Simulation summary

transition-state theory on optB88-vdW//r2SCAN+rVV10 gives the reaction O-H* + MoO2Br2 → O-MoO2Br* + HBr at a full inhibitor layer of (dimethylamino)trimethylsilane (bound by SiMe3(NMe2) + H* → SiC3H9* + C2H7N; 2.8 per nm²), less one molecule per cell, on amorphous SiO2 surface with an OH density of 4.1 nm⁻² (10 Pa gas pressure, 1.45 nm² cell) (remark: not checked against measurements; one patch of a glass that a learned potential made; the slab has a lower form; with estimated vibrations) an Arrhenius activation energy referenced to the adsorbed state at 400 °C of 0.72 eV, a base-10 logarithm of the unimolecular rate constant from the adsorbed state in s⁻¹ at 400 °C of 7.3, a base-10 logarithm of the reverse rate coefficient in s⁻¹ at 400 °C of 8.8, an Ea,des of the gaseous product at 400 °C (Arrhenius) of 0.31 eV, a base-10 logarithm of the product desorption rate constant in s⁻¹ at 400 °C of 12.4 and a log10 of the fraction of impinging molecules that react at 400 °C of -5.6.